Simulation summary

Crystal, Space group, System, Method, Remark, ΔE_sub [eV]
Sc4PtZn2Ga, R-3m, "Hf substituting for Sc (8-fold site), 1 in 16", DFT (PBEsol), -, 0.5
Ti5ZnAl2, C2/m, "Sn substituting for Al, 1 in 8", DFT-LDA, doubtful: it includes the strain energy of another functional's geometry, 0.3